Within DFT (r2SCAN), NaSn(AsO4)(CO3) (P2_1, #4) is found to have an energy above hull of 56 meV/atom, a cohesive energy of 4.74 eV/atom, a density of 3.57 g/cm³ and a formation energy with spin-orbit coupling of -1.586 eV/atom.

K2SrTiO4 (Pmn2_1, #31) was studied in DFT (r2SCAN), where its electron density of states mass equals 0.64 m_e, its effective density of conduction states at 300 K equals 1.3e+19 per cm³, its distance to the next conduction band equals 1.26 eV, its hole mass equals 17 m_e, its hole density of states mass equals 18 m_e and its effective density of valence states at 300 K equals 1.8e+21 per cm³.

Within DFT (r2SCAN), Sr7Ag2Al6F34 (C2/m, #12) is found to have a mean electron mass of 1.10 m_e.

Within DFT (r2SCAN), Cs2HPO4·2H2O (P21/c) is found to have a mean electron mass of 0.47 m_e.

LaRh2GeSi (I4mm) was studied in DFT (r2SCAN), where its mean Bader basin volume (La) equals 20.8 Å³, its mean Bader basin volume (Rh) equals 19.0 Å³, its mean Bader basin volume (Ge) equals 17.6 Å³ and its mean Bader basin volume (Si) equals 14.5 Å³.

Within DFT (r2SCAN), SrLaInO4 (Pca2_1, #29) is found to have a bulk modulus of 119 GPa.

NbMoB3 (Cmcm, #63) was studied in DFT (r2SCAN), where its plasma frequency equals 5.38 eV, its rms Fermi velocity equals 5.72 ×10⁵ m/s, its resistivity times mean free path equals 10.5 ×10⁻¹⁶ Ω m², its lowest plasma frequency equals 3.62 eV, its highest plasma frequency equals 6.28 eV and its resistivity times mean free path along best axis equals 7.85 ×10⁻¹⁶ Ω m².

Rb2(O2)F6 (P1, #1) was studied in r2SCAN shifted to the HSE06 gap, where its refractive index at long wavelengths equals 1.81, its electronic permittivity equals 3.27, its refractive index at 589 nm equals 2.01, its birefringence at long wavelengths equals 0.771, its birefringence at 589 nm equals 1.100 and its Abbe number equals 3.7.

Within DFT (r2SCAN), NiAs-type vanadium phosphide (P6_3/mmc, #194) is found to have a field gradient Vzz (V) of -2.49 ×10²¹ V/m², a field gradient's asymmetry (V) of 0.49, a quadrupole coupling size (V) of 3.13 MHz, a highest NQR line (V) of 0.654 MHz, a field gradient Vzz (P) of -0.91 ×10²¹ V/m² and a field gradient's asymmetry (P) of 0.88.

MoFeRh2 (I4/mmm, #139) was studied in DFT (r2SCAN), where its permittivity at 633 nm (ε1) equals 2.7 and its permittivity at 633 nm (ε2) equals 41.

gallium vanadate (GaVO4) (Cmcm, #63) was studied in DFT (r2SCAN), where its distance to the next valence band equals 0.31 eV.

Within DFT (r2SCAN), Mg6In12Ga (R-3) is found to have an energy of formation of -0.04 eV/atom.